Computed values

Within RPBE on rescaled rev-vdW-DF2 geometries, an atomic F adlayer on the Al-terminated NiAl(100) surface (F coverage of 4.5 atoms/nm²) (remark: the same calculation in rev-vdW-DF2 missed its lab check on pure metals; the clean slab may be magnetic; metastable, as a structure with another adatom moved lies lower) is found to have a ⟨E_ads⟩ per F, reference HF(g) − ½ H2(g), negative if exothermic of -1.87 eV.